First-principles data

## Cu substituting for Si at the coincidence interface of tetragonal MoSi2(110) with O-terminated α-quartz SiO2(0001), one solute atom per 1.59 nm², matched at 9:7 surface cells, rotated by 19°, SiO2 strained by 4.4% and 4%
RPBE results
remark: not checked against measurements; an idealized interface, with no sites tried inside the SiO2; the partner has distorted
segregation energy from a substitutional site in bulk MoSi2 (negative if bound) (most stable site): -0.61 eV

## S substituting for Si at the coincidence interface of tetragonal MoSi2(110) with β-Si3N4(0001), substituting for Si 1.0 Å from the interface plane, one solute atom per 0.53 nm², matched at 3:1 surface cells, rotated by 29.9°, Si3N4 strained by 3.1% and 2.8%
DFT (r2SCAN) results
remark: not checked against measurements; an idealized interface, with no sites tried inside the Si3N4
segregation energy from a substitutional site in bulk MoSi2 (negative if bound): -1.45 eV

## Si-site Mo at the commensurate MoSi2(110)/TaN(0001) heterointerface, with tetragonal MoSi2 and Ta-terminated TaN of WC type, substituting on the most compressed Si site, antisite coverage 1 atom/0.71 nm², coincidence of 4:9 surface cells, twist angle 0.1°, in-plane strain in TaN of 2.8% and 2.5%
DFT (r2SCAN) results
remark: not checked against measurements; an idealized interface, with no sites tried inside the TaN
segregation energy from a substitutional site in bulk MoSi2 (negative if bound): -0.10 eV

## Al substituting for Mo at the tetragonal MoSi2(110)/N-terminated TiN(111) coincidence interface, solute at the most open of the Mo sites, 0.71 nm² of interface per solute, matching 4:9 surface unit cells, rotated 0.1°, TiN at 0.9% and 0.6% strain
DFT (r2SCAN) results
remark: not checked against measurements; an idealized interface, with no sites tried inside the TiN
segregation energy from a substitutional site in bulk MoSi2 (negative if bound): -0.82 eV

## Cu substituting for Mo at the coincidence interface of tetragonal MoSi2(110) with bcc Ta(110), in place of the most compressed Mo, solute density 1 per 1.06 nm², commensurate at 3:7 surface cells, rotated through 24.7°, Ta lattice strained by 1.4% and -3.1%
DFT (r2SCAN) results
remark: not checked against measurements; an idealized interface, with no sites tried inside the Ta
segregation energy from a substitutional site in bulk MoSi2 (negative if bound): -0.07 eV

## Al on Mo sites at the (211) twin boundary in C11b MoSi2, solute concentration at the boundary of 1 atom/0.85 nm²
DFT (PBEsol) results
remark: not checked against measurements
segregation energy from a substitutional site in bulk MoSi2 (negative if bound) (most stable site): -1.30 eV

## Al substituting for Mo at the coincidence interface of tetragonal MoSi2(110) with Si-terminated 3C-SiC(111), one solute atom per 0.71 nm², matched at 4:9 surface cells, rotated by 0.1°, SiC strained by -2% and -2.3%
DFT (r2SCAN) results
remark: not checked against measurements; an idealized interface, with no sites tried inside the SiC
segregation energy from a substitutional site in bulk MoSi2 (negative if bound) (most stable site): -2.31 eV